Computed values

Crystal & Space group & Theory & ΔE$_f$ [eV atom⁻¹] \\
\hline
AlCo$_3$Zr$_2$ & P6$_3$/mmc, no. 194 & r²SCAN & -0.33 \\
Cu2CdSiSe4 & Pmn21 & r²SCAN & -0.47 \\
Ti$_{10}$In$_2$N$_9$ & R-3m, no. 166 & r²SCAN & -1.70 \\
TaCuLiKS$_4$ & Ama2, no. 40 & r²SCAN & -1.20 \\
Cu$_4$Rh$_2$Cs$_2$P$_5$ & I4/mmm, no. 139 & r²SCAN & -0.47 \\
Cd$_3$TeS$_2$ & P3m1, no. 156 & r²SCAN+rVV10 & -0.66 \\
Sc$_2$Ba$_2$O$_5$ & Cmmm, no. 65 & r²SCAN & -3.40 \\
BiSbTe$_3$ & P3m1, no. 156 & r²SCAN+rVV10 & -0.19 \\
Al$_7$Zn$_7$CuTiP$_8$S$_8$ & R3m, no. 160 & r²SCANh & -0.86 \\
La2AgPd5S8 & Pmmm & GGA-PBEsol & -0.99 \\
TaTi$_5$C$_2$N$_4$ & Cmmm, no. 65 & r²SCAN & -1.58 \\
BeZnI$_4$ & Pnma, no. 62 & r²SCAN+rVV10 & -0.63 \\
NiCaBN & P4/nmm, no. 129 & r²SCAN+rVV10 & -1.01 \\
GaFeCu$_2$O$_4$ & P2/m, no. 10 & r²SCAN & -1.35 \\
TiB$_3$O$_6$ & C2/m, no. 12 & r²SCAN & -2.68 \\
Hf$_4$Sc$_3$N$_8$ & R-3m, no. 166 & r²SCAN & -1.93 \\
Zn$_7$GeRuMo$_{15}$O$_{56}$ & P1, no. 1 & r²SCAN & -1.90 \\
CdTl$_2$GeTe$_4$ & I-42m, no. 121 & r²SCAN+rVV10 & -0.33 \\
Heusler Ga$_2$IrLi & - & LDA & -0.53 \\
Sn$_2$Ca$_3$As$_2$Se$_2$ & P-3m1, no. 164 & r²SCAN+rVV10 & -1.39 \\
Ac2IrN3 & Immm & r²SCAN+rVV10 & -1.07 \\
beta-TaLi$_3$O$_4$ & - & r²SCAN & -2.71 \\
ZrSc$_3$N & R-3m, no. 166 & r²SCAN & -0.84 \\
CsBa2LaPt2Zn2C12 & P-3m1 & r²SCAN & -0.34 \\
(COS)2(CO2)9 & Pc & r²SCAN+rVV10 & -1.22 \\
AlReO4 & C2/m & r²SCAN & -2.38 \\
Na$_3$O$_2$H & Pnma, no. 62 & r²SCAN & -1.36 \\
KSr2Ca2N2ClF2 & R3m & r²SCAN & -2.13 \\
Ag$_3$Mg & I4/mmm, no. 139 & r²SCAN & -0.13 \\
IrTa7Nb7ReO40 & Cm & r²SCANh & -2.71 \\
Lu$_2$Te$_3$ & C2/m, no. 12 & r²SCAN+rVV10 & -1.49 \\
Na$_3$In$_2$P$_3$O$_{12}$ & C2/c, no. 15 & r²SCAN & -2.36 \\